Simulation summary

* amorphous indium gallium zinc oxide with an atomic ratio of In:Ga:Zn = 10:1:1, O atom (bonded to 3 In and 1 Zn at 2.13 to 2.25 Å), defect-free, quenched sample 1: HSE06 on r2SCAN geometries (remark: such values missed their lab check; a learned potential made the glass) nuclear quadrupole coupling constant C_Q of ¹⁷O 2.05 MHz
* amorphous InGaZnO4 of low density (5.24 g/cm³), O atom (bonded to 1 In, 1 Ga and 2 Zn; 3.29 Å from the defect) at an O vacancy (charge 0; the missing O was bonded to 1 Ga and 2 Zn; nearest metals Ga at 1.4 Å, Zn at 1.6 Å, Zn at 2.4 Å, Zn at 3.2 Å and In at 3.5 Å): HSE06 on r2SCAN geometries (remark: such values missed their lab check; a learned potential made the glass) nuclear quadrupole coupling constant C_Q of ¹⁷O 1.63 MHz
* amorphous indium zinc oxide with an atomic In:Zn ratio of 1:1, O atom (bonded to 1 In and 3 Zn at 1.92 to 2.16 Å), defect-free, quenched sample 1: HSE06 on r2SCAN geometries (remark: such values missed their lab check; a learned potential made the glass) nuclear quadrupole coupling constant C_Q of ¹⁷O 2.51 MHz
* amorphous gallium zinc oxide with an atomic Ga:Zn ratio of 1:2, O atom (bonded to 1 Ga and 3 Zn at 1.94 to 2.11 Å), defect-free, quenched sample 2: r²SCAN (remark: such values missed their lab check; a learned potential made the glass) nuclear quadrupole coupling constant C_Q of ¹⁷O 2.76 MHz, EFG asymmetry parameter η 0.64